| Crystal | Symmetry | Case | Theory | Remark | Result |
|---|---|---|---|---|---|
| clean (110) surface of tungsten | - | F atom (bonded to C, and to W of the surface) of intact adsorbed hexafluoroacetylacetone (enol), coverage 0.88 × 10¹⁴ cm⁻² | RPBE ΔSCF on r²SCAN+rVV10 geometries | not checked against measurements | core-level F 1s binding-energy shift (relative to F bonded to C in gaseous Hhfac, 1.34 Å from its heavy neighbour, after adding the adsorbate-free surface's work function) -2.41 eV |
| RuOF4 + Al → RuOF3 + AlF reaction with all species adsorbed on Ru(0001) | - | - | r²SCAN+rVV10//rev-vdW-DF2 | the same calculation in rev-vdW-DF2 missed its lab check; a lower minimum lies just before the saddle; further bonds break past the saddle; the top lies below the separated reactants or products | ETS − EIS, with the reactants adsorbed separately as the initial state -0.70 eV |
| gas-phase reaction PPh3 → PPh2 + Ph | - | - | CCSD(T)//PBE0-D3(BJ) | not checked against measurements | DH_298 (bond dissociation enthalpy) 339.5 kJ mol⁻¹ |
| amorphous InGaZnO_x (In/Ga/Zn molar ratio 1/1/4) | - | O atom (bonded to 1 In, 1 Ga and 1 Zn; 3.03 Å from the defect) at an O vacancy holding two H (charge 0; as two H on metals; the missing O was bonded to 2 Ga and 1 Zn; nearest metals Zn at 1.9 Å, Ga at 1.9 Å, Ga at 2.1 Å, Ga at 3.0 Å and Ga at 3.1 Å) | LAK on r²SCAN geometries | such values missed their lab check; a learned potential made the glass; includes a lasting rearrangement of the glass | ¹⁷O quadrupole coupling constant (C_Q) 5.29 MHz |
| a single Pt adatom at a B step (with a triangular microfacet) of Cu(111) | - | - | GGA-PBEsol | the same calculation in r2SCAN+rVV10 missed its lab check on metal adatoms; the adatom is metastable, as it's lower once it enters or rearranges the surface | adatom binding energy at the foot of the step, relative to the free atom (negative if bound) -6.057 eV |
| In2O3 in the amorphous phase | - | O atom (bonded to 4 In at 2.17 to 2.23 Å), pristine, quenched model 2 | LAK on r²SCAN geometries | such values missed their lab check; a learned potential made the glass | ¹⁷O quadrupole coupling constant (C_Q) 2.46 MHz |
| the gas-phase dissociative electron attachment e⁻ + SiH3(NMe2) → SiH2(NMe2) + H⁻ | - | - | CCSD(T)//ωB97X-D3(BJ) | not checked against measurements | thermochemical reaction threshold ΔE(0 K) 3.06 eV |
| Ir(111), with a quarter layer of O in fcc hollows (2×2) | - | surface Ir atom (bonded to 9 Ir, and to O of the adsorbate; 1.2 Å below the adsorbate-free surface's top heavy atom) beside intact adsorbed EtOH, coverage 0.98 per nm² | r²SCAN+rVV10 | - | shortest Ir–Ir bond 2.71 Å; longest Ir–Ir bond 2.73 Å; d(Ir–O_ads) 2.21 Å |
| amorphous InGaZnO_x (In/Ga/Zn molar ratio 5/1/6) | - | O atom (bonded to 1 In and 3 Zn; 3.38 Å from the defect) at an O vacancy (charge +2; the missing O was bonded to 1 In, 1 Ga and 2 Zn; nearest metals Zn at 2.0 Å, Ga at 2.1 Å, In at 2.3 Å, Zn at 2.8 Å and Zn at 3.0 Å) | LAK on r²SCAN geometries | such values missed their lab check; a learned potential made the glass | ¹⁷O quadrupole coupling constant (C_Q) 2.66 MHz |
| low-density amorphous InGaZnO4 (5.24 g/cm³) | - | Zn atom (bonded to 4 O at 1.95 to 2.03 Å), pristine, quenched model 5 | LAK on r²SCAN geometries | such values missed their lab check; a learned potential made the glass | nuclear quadrupole coupling constant C_Q of ⁶⁷Zn -13.3 MHz |
| a-Ga-Zn-O (cation ratio Ga:Zn = 1:2) | - | Zn atom (bonded to 4 O; 3.85 Å from the defect) at interstitial H (charge -1; as a hydroxyl; nearest metals Zn at 2.4 Å, Ga at 2.4 Å, Zn at 2.4 Å, Zn at 2.7 Å and Zn at 2.7 Å) | HSE06 on r²SCAN geometries | such values missed their lab check; a learned potential made the glass; metals trap two of the electrons, and in HSE06 such forms are almost never as stable as charge +1 | nuclear quadrupole coupling constant C_Q of ⁶⁷Zn 33.1 MHz |
| wurtzite Ga0.75Sc0.25N with 8.33% Y on the cation sublattice | - | cell relaxed to zero stress, single Ga32Sc12Y4N48 SQS, lowest-energy polarization inversion path found with no imposed uniformity, 48 f.u. | r²SCAN+rVV10 | - | transition-state cell volume normalized per cation site 25.31 Å³; lattice parameter ratio c/a of the transition-state structure 1.553; calculated band-gap energy (at the transition state) 2.37 eV |
| amorphous Si3N4 with one added Cs atom | - | charge q = +1, average of all cells | PBEsol on r²SCAN geometries | not checked against measurements; a learned potential made the glass; the guest binds to a flaw of the glass in some cells; a lower path may be missing | activation barrier for moving 10 Å from the ground-state site 7.18 eV |
| the gas-phase reaction PdI → Pd + I | - | - | r²SCAN-D4//PBE0-D3(BJ) | not checked against measurements | DH_298 (bond dissociation enthalpy) 224.9 kJ mol⁻¹ |
| hydrogen interstitial (H_i) in a-In-Ga-Zn-O with In:Ga:Zn = 2:2:1 | - | Fermi energy at EC, chemical potential set by ½H2 | HISS | a learned potential made the glass; not checked against measurements; some of its traps are shallow in r2SCAN, and may ionise in a larger cell | root-mean-square deviation of the formation energy from its site average, charge -1 0.47 eV |
| CsCl-type CdY | - | r2SCAN-optimized geometry | r²SCAN with spin–orbit coupling + Boltzmann transport with a constant relaxation time | the same calculation in r2SCAN missed its lab check on Hall coefficients for a constant mean free path | normal Hall coefficient at 295 K (low field, negative for n-type conduction) 1.78 ×10⁻¹⁰ m³/C |
| wurtzite AlN | P63mc | Hf on Al's site, charge +1, no free-carrier scattering, 1e20 defects/cm³ | HSE06 (partly with r²SCAN force constants) + T-matrix and Boltzmann transport | the same calculation in r2SCAN missed its lab check on dopants that give free carriers | mean rate of pure mass-difference scattering of phonons by defects at 2 THz 6.7 ns⁻¹; mean rate of pure mass-difference scattering of phonons by defects at 3 THz 110 ns⁻¹; mean rate of pure mass-difference scattering of phonons by defects at 4 THz 540 ns⁻¹; mean rate of pure mass-difference scattering of phonons by defects at 6 THz 89 ns⁻¹; mean rate of pure mass-difference scattering of phonons by defects at 8 THz 58 ns⁻¹; mean rate of pure mass-difference scattering of phonons by defects at 12 THz 75 ns⁻¹ |
| clean m-HfO2(-111) | - | surface O atom (bonded to 2 Hf, and to Hf of the adsorbate; 0.1 Å above the adsorbate-free surface's top heavy atom) beside intact adsorbed Hf(NEtMe)4, coverage 0.76 × 10¹⁴ cm⁻² | r²SCAN+rVV10 | - | smallest bonded O–Hf distance 2.06 Å; largest bonded O–Hf distance 2.16 Å; d(O–Hf_ads) 2.15 Å |
| amorphous InGaZnO_x (In/Ga/Zn molar ratio 2/1/1) | - | In atom (neighbours O at 2.05, 2.11, 2.16, 2.17 and 2.18 Å; nearest metal Zn at 3.06 Å; 2.52 Å from the defect) at interstitial H (charge +1; as a hydroxyl; nearest metals In at 2.5 Å, Ga at 2.7 Å, In at 2.7 Å, In at 2.8 Å and In at 3.1 Å) | r²SCAN ΔSCF | not checked against measurements; a learned potential made the glass; without the cell's charged background, about 0.2 eV higher per unit of positive charge | In 3d XPS binding energy shift vs. the mean over In atoms in the defect-free film 0.55 eV |
| polar orthorhombic (Pca21) HfO2 with Ti on 6.25% of the cation sites | - | (111) film at +1% biaxial strain, one quasi-random Hf30Ti2O64 cell, single domain, axis 1 the long one and 3 along the polarization as counted from fluorite | r²SCAN+rVV10 | - | frozen-ion piezoelectric constant e33 0.63 C/m²; ionic contribution to the piezoelectric coefficient e33 -2.46 C/m²; clamped-ion C33 448 GPa |
| CsCl-type RuAl(110) / C11b MoSi2(110) junction | - | written bottom/top, 11:8 surface unit cells matched, mismatch strain up to 2.1%, each crystal twisted by 13° from the previous one (close-packed rows) | r²SCAN | an idealized interface | interlayer spacing (between the lower RuAl and the upper MoSi2) 2.30 Å; minimum distance between Al in the bottom RuAl layer and Si in the top MoSi2 layer 2.61 Å; minimum distance between Al in the bottom RuAl layer and Mo in the top MoSi2 layer 2.66 Å; minimum distance between Ru in the bottom RuAl layer and Si in the top MoSi2 layer 2.31 Å; minimum distance between Ru in the bottom RuAl layer and Mo in the top MoSi2 layer 2.54 Å |
| Be | No. 194 | slip by 1/3[-1-123] on the (11-22) plane | RPBE on r²SCAN geometries | not checked against measurements | γus (normal relaxation only) 1866 mJ/m² |
| gaseous CFBr⁻ | - | doublet, anion of: bromofluoromethylene | ωB97X-D3(BJ) | - | Hirshfeld charge of the carbon atom -0.34 e; Hirshfeld charge of the fluorine atom -0.17 e; Hirshfeld charge of the bromine atom -0.49 e; Hirshfeld spin population on the C atom 0.83; Hirshfeld spin population on the F atom 0.12; Hirshfeld spin population on the Br atom 0.05 |
| methylated amorphous SiO2 with 2.8 Si-CH3/nm² and 1.4 OH/nm² (model of SiOCH) | - | tricarbonyl(trimethylenemethane)ruthenium adsorbed on a full inhibitor layer of (dimethylamino)dimethyl(octyl)silane (bound by SiMe2(nOct)(NMe2) + H* → SiC10H23* + C2H7N; 0.7 per nm²), surface cell area 1.45 nm² | r²SCAN+rVV10 | not checked against measurements; one patch of a glass that a learned potential made; the slab may have a lower form | E_ads of the molecule (negative = bound) -0.53 eV |